Computed values

Q: What does r2SCAN give for an In atom (bonded to 6 O; 3.01 Å from the defect) at an O vacancy with one H 2.2 Å away (charge -1; as H on metal; the missing O was bonded to 3 In and 1 Ga; the metals nearest to the vacant site are Ga at 1.6 Å, In at 2.2 Å, In at 2.5 Å, In at 2.5 Å and Ga at 3.4 Å) in amorphous indium gallium zinc oxide with an atomic ratio of In:Ga:Zn = 2:1:2 (remark: such values missed their lab check, which had only other elements; a learned potential made the glass; it may ionize in a larger cell; metals trap two of the electrons, and in HSE06 such forms are almost never as stable as charge +1)?
A: The quadrupole coupling constant C_Q of ¹¹⁵In is -101 MHz and the asymmetry parameter of the nuclear quadrupole interaction is 0.54.

Task: estimate the LAK on r2SCAN geometries result for an In atom (bonded to 6 O; 3.46 Å from the defect) at an O vacancy (charge +2; the missing O was bonded to 4 In; nearest metals In at 2.1 Å, In at 2.1 Å, In at 2.6 Å, In at 3.0 Å and In at 3.5 Å) in amorphous In2O3 (remark: such values missed their lab check, which had only other elements; a learned potential made the glass).
Answer: quadrupole coupling constant C_Q of ¹¹⁵In 327 MHz

Q: What does LAK on r2SCAN geometries give for an In atom (bonded to 6 O at 2.13 to 2.30 Å) in amorphous In-Zn mixed oxide with a molar In-to-Zn ratio of 5:1 (defect-free, quenched sample 7) (remark: such values missed their lab check, which had only other elements; a learned potential made the glass)?
A: The quadrupole coupling constant C_Q of ¹¹⁵In is 153 MHz.

Task: estimate the LAK on r2SCAN geometries result for an In atom (bonded to 6 O; 2.79 Å from the defect) at an O vacancy (charge +2; the missing O was bonded to 1 In and 2 Ga; nearest metals Ga at 2.0 Å, In at 2.1 Å, In at 2.8 Å, Ga at 3.0 Å and Ga at 3.1 Å) in amorphous InGaZnO4 (cooled at 270 K/ps) (remark: such values missed their lab check, which had only other elements; a learned potential made the glass).
Answer: quadrupole coupling constant C_Q of ¹¹⁵In 53 MHz

Q: What does LAK on r2SCAN geometries give for an In atom (bonded to 6 O; 3.80 Å from the defect) at an O vacancy holding one H (charge +1; as H on metal; the missing O was bonded to 2 In, 1 Ga and 1 Zn; nearest metals Ga at 1.6 Å, Zn at 2.1 Å, In at 2.4 Å, In at 2.5 Å and Ga at 3.2 Å) in amorphous indium gallium zinc oxide with an atomic ratio of In:Ga:Zn = 4:1:1 (remark: such values missed their lab check, which had only other elements; a learned potential made the glass)?
A: The quadrupole coupling constant C_Q of ¹¹⁵In is 158 MHz.

Q: What does HSE06 on r2SCAN geometries give for an In atom (bonded to 5 O and 1 H; to 5 O without the defect; 1.55 Å from the defect) at an O vacancy holding one H (charge +1; as H on metal; the missing O was bonded to 1 In and 2 Ga; nearest metals In at 1.6 Å, Ga at 1.9 Å, Ga at 3.2 Å, In at 3.2 Å and Ga at 3.3 Å) in amorphous In-Ga mixed oxide with a molar In-to-Ga ratio of 2:1 (remark: such values missed their lab check, which had only other elements; a learned potential made the glass; includes a lasting rearrangement of the glass)?
A: The quadrupole coupling constant C_Q of ¹¹⁵In is 297 MHz.

Task: estimate the LAK on r2SCAN geometries result for an In atom (bonded to 5 O; 3.87 Å from the defect) at two interstitial H from a split H2 (charge 0; as one H on metal and a hydroxyl; the metals nearest to either H are Zn at 1.6 Å, Zn at 1.7 Å, In at 2.6 Å, Zn at 2.6 Å and In at 2.6 Å) in amorphous In-Zn oxide (In:Zn = 2:1) (remark: such values missed their lab check, which had only other elements; a learned potential made the glass).
Answer: quadrupole coupling constant C_Q of ¹¹⁵In -204 MHz

Task: estimate the r2SCAN result for an In atom (with a share of the trapped electrons; neighbours O at 2.07, 2.17, 2.48 and 2.62 Å; nearest metal In at 2.73 Å; 2.67 Å from the defect) at interstitial H (charge -1; as a hydroxyl; nearest metals Ga at 2.4 Å, Ga at 2.6 Å, Ga at 2.6 Å, In at 2.7 Å and In at 3.4 Å) in amorphous In-Ga oxide (In:Ga = 1:1) (remark: such values missed their lab check, which had only other elements; a learned potential made the glass; metals trap two of the electrons, and in HSE06 such forms are almost never as stable as charge +1).
Answer: quadrupole coupling constant C_Q of ¹¹⁵In -474 MHz and asymmetry parameter of the nuclear quadrupole interaction 0.68

Q: What does HSE06 on r2SCAN geometries give for an In atom (bonded to 5 O; to 6 O without the defect; 2.51 Å from the defect) at an O vacancy with one H 3.4 Å away (charge -1; as H on metal; the missing O was bonded to 2 In, 1 Ga and 1 Zn; the metals nearest to the vacant site are In at 1.9 Å, In at 1.9 Å, In at 2.5 Å, Zn at 2.5 Å and Ga at 3.3 Å) in amorphous indium gallium zinc oxide with an atomic ratio of In:Ga:Zn = 3:1:1 (remark: such values missed their lab check, which had only other elements; a learned potential made the glass; metals trap two of the electrons, and in HSE06 such forms are almost never as stable as charge +1)?
A: The quadrupole coupling constant C_Q of ¹¹⁵In is -246 MHz.

Q: What does r2SCAN give for an In atom (bonded to 5 O; 3.88 Å from the defect) at interstitial H (charge +1; as a hydroxyl; nearest metals Zn at 2.3 Å, In at 2.6 Å, Ga at 2.8 Å, Zn at 2.9 Å and Ga at 2.9 Å) in amorphous indium gallium zinc oxide with an atomic ratio of In:Ga:Zn = 1:3:2 (remark: such values missed their lab check, which had only other elements; a learned potential made the glass; includes a lasting rearrangement of the glass; the sign means little, as η is near 1)?
A: The quadrupole coupling constant C_Q of ¹¹⁵In is -194 MHz and the asymmetry parameter of the nuclear quadrupole interaction is 0.92.

Q: What does r2SCAN give for an In atom (bonded to 5 O; 3.54 Å from the defect) at interstitial H (charge -1; as a hydroxyl; nearest metals Ga at 2.4 Å, In at 2.4 Å, In at 2.5 Å, In at 2.7 Å and In at 3.5 Å) in amorphous In-Ga mixed oxide with a molar In-to-Ga ratio of 3:1 (remark: such values missed their lab check, which had only other elements; a learned potential made the glass; metals trap two of the electrons, and in HSE06 such forms are almost never as stable as charge +1; includes a lasting rearrangement of the glass)?
A: The quadrupole coupling constant C_Q of ¹¹⁵In is -197 MHz and the asymmetry parameter of the nuclear quadrupole interaction is 0.86.

Q: What does r2SCAN give for an In atom (bonded to 5 O; 3.00 Å from the defect) at an O vacancy holding two H (charge +2; as one H on metal and a hydroxyl; the missing O was bonded to 3 In and 1 Ga; nearest metals Ga at 1.8 Å, In at 2.2 Å, In at 2.5 Å, In at 2.8 Å and In at 3.6 Å) in amorphous indium gallium zinc oxide with an atomic ratio of In:Ga:Zn = 10:1:1 (remark: such values missed their lab check, which had only other elements; a learned potential made the glass; includes a lasting rearrangement of the glass)?
A: The quadrupole coupling constant C_Q of ¹¹⁵In is -242 MHz and the asymmetry parameter of the nuclear quadrupole interaction is 0.27.

Task: estimate the LAK on r2SCAN geometries result for an In atom (bonded to 4 O at 2.04 to 2.08 Å) in amorphous In-Zn mixed oxide with a molar In-to-Zn ratio of 1:3 (defect-free, quenched sample 7) (remark: such values missed their lab check, which had only other elements; a learned potential made the glass).
Answer: quadrupole coupling constant C_Q of ¹¹⁵In -181 MHz

Q: What does HSE06 on r2SCAN geometries give for an In atom (bonded to 5 O and 1 H; to 5 O without the defect; 1.96 Å from the defect) at interstitial H (charge -1; as H on metal; nearest metals In at 1.9 Å, In at 2.0 Å, Ga at 2.7 Å, In at 3.1 Å and Zn at 3.2 Å) in amorphous indium gallium zinc oxide with an atomic ratio of In:Ga:Zn = 2:3:1 (remark: such values missed their lab check, which had only other elements; a learned potential made the glass; usually not the lowest form at this charge; includes a lasting rearrangement of the glass)?
A: The quadrupole coupling constant C_Q of ¹¹⁵In is 183 MHz.

Q: What does LAK on r2SCAN geometries give for an In atom (bonded to 6 O at 2.08 to 2.36 Å) in amorphous In-Ga mixed oxide with a molar In-to-Ga ratio of 1:5 (defect-free, quenched sample 4) (remark: such values missed their lab check, which had only other elements; a learned potential made the glass)?
A: The quadrupole coupling constant C_Q of ¹¹⁵In is -138 MHz.

Q: What does LAK on r2SCAN geometries give for an In atom (bonded to 6 O at 2.12 to 2.59 Å) in amorphous In-Zn mixed oxide with a molar In-to-Zn ratio of 1:2 (defect-free, quenched sample 4) (remark: such values missed their lab check, which had only other elements; a learned potential made the glass; the sign means little, as η is near 1)?
A: The quadrupole coupling constant C_Q of ¹¹⁵In is -181 MHz.

Q: What does LAK on r2SCAN geometries give for an In atom (bonded to 6 O; 3.19 Å from the defect) at an O vacancy holding one H (charge +1; as H on metal; the missing O was bonded to 1 In and 2 Ga; nearest metals Ga at 1.9 Å, In at 2.3 Å, Ga at 2.5 Å, Ga at 2.8 Å and Ga at 3.5 Å) in amorphous In-Ga mixed oxide with a molar In-to-Ga ratio of 1:2 (remark: such values missed their lab check, which had only other elements; a learned potential made the glass)?
A: The quadrupole coupling constant C_Q of ¹¹⁵In is -223 MHz.

Q: What does HSE06 on r2SCAN geometries give for an In atom (with a share of the trapped electrons; neighbours O at 2.13, 2.36, 2.37 and 2.41 Å; nearest metal Zn at 3.17 Å; 2.02 Å from the defect) at an O vacancy (charge 0; the missing O was bonded to 2 In and 1 Zn; nearest metals In at 2.0 Å, Zn at 2.3 Å, In at 2.6 Å, Zn at 2.6 Å and In at 3.0 Å) in amorphous indium gallium zinc oxide with an atomic ratio of In:Ga:Zn = 2:1:3 (remark: such values missed their lab check, which had only other elements; a learned potential made the glass; it may ionize in a larger cell)?
A: The quadrupole coupling constant C_Q of ¹¹⁵In is -254 MHz and the asymmetry parameter of the nuclear quadrupole interaction is 0.29.

Q: What does HSE06 on r2SCAN geometries give for an In atom (neighbours O at 2.09, 2.15, 2.19, 2.19 and 2.30 Å; H at 1.83 Å; nearest metal Ga at 3.00 Å; 1.83 Å from the defect) at an O vacancy holding two H (charge 0; as two H on metals; the missing O was bonded to 1 In, 1 Ga and 2 Zn; nearest metals Zn at 1.9 Å, Zn at 2.0 Å, In at 2.2 Å, Ga at 2.3 Å and Ga at 3.6 Å) in amorphous In-Ga-Zn oxide (In:Ga:Zn = 1:4:1) (remark: such values missed their lab check, which had only other elements; a learned potential made the glass; includes a lasting rearrangement of the glass)?
A: The quadrupole coupling constant C_Q of ¹¹⁵In is -140 MHz and the asymmetry parameter of the nuclear quadrupole interaction is 0.50.

Q: What does r2SCAN give for an In atom (bonded to 5 O; 2.68 Å from the defect) at interstitial H (charge -1; as H on metal; nearest metals In at 1.9 Å, In at 2.2 Å, In at 2.7 Å, In at 2.8 Å and Ga at 2.9 Å) in amorphous indium gallium zinc oxide with an atomic ratio of In:Ga:Zn = 3:2:1 (remark: such values missed their lab check, which had only other elements; a learned potential made the glass; usually not the lowest form at this charge)?
A: The quadrupole coupling constant C_Q of ¹¹⁵In is 270 MHz and the asymmetry parameter of the nuclear quadrupole interaction is 0.29.

Q: What does r2SCAN with semicore states give for an In atom (bonded to 5 O at 2.08 to 2.28 Å) in amorphous indium gallium zinc oxide with an atomic ratio of In:Ga:Zn = 5:1:3 (defect-free, quenched sample 5) (remark: such values missed their lab check, which had only other elements; a learned potential made the glass; the sign means little, as η is near 1)?
A: The quadrupole coupling constant C_Q of ¹¹⁵In is 144 MHz.

Task: estimate the LAK on r2SCAN geometries result for an In atom (bonded to 6 O; 3.85 Å from the defect) at an O vacancy with one H 2.6 Å away (charge -1; as H on metal; the missing O was bonded to 2 In and 2 Zn; the metals nearest to the vacant site are Zn at 1.6 Å, In at 1.9 Å, In at 2.1 Å, Zn at 2.5 Å and Zn at 3.5 Å) in amorphous indium gallium zinc oxide with an atomic ratio of In:Ga:Zn = 2:1:1 (remark: such values missed their lab check, which had only other elements; a learned potential made the glass; metals trap two of the electrons, and in HSE06 such forms are almost never as stable as charge +1).
Answer: quadrupole coupling constant C_Q of ¹¹⁵In -88 MHz

Task: estimate the LAK on r2SCAN geometries result for an In atom (bonded to 5 O at 2.09 to 2.19 Å) in amorphous indium gallium zinc oxide with an atomic ratio of In:Ga:Zn = 5:1:6 (defect-free, quenched sample 5) (remark: such values missed their lab check, which had only other elements; a learned potential made the glass).
Answer: quadrupole coupling constant C_Q of ¹¹⁵In 145 MHz

Q: What does LAK on r2SCAN geometries give for an In atom (bonded to 5 O at 2.05 to 2.46 Å) in amorphous indium gallium zinc oxide with an atomic ratio of In:Ga:Zn = 1:2:1 (defect-free, quenched sample 5) (remark: such values missed their lab check, which had only other elements; a learned potential made the glass)?
A: The quadrupole coupling constant C_Q of ¹¹⁵In is 328 MHz.